Within HISS, TaV7 (space group I4/mmm) (at 12 GPa) is found to have a theoretical band gap E$_{g}$ of 0.0 eV.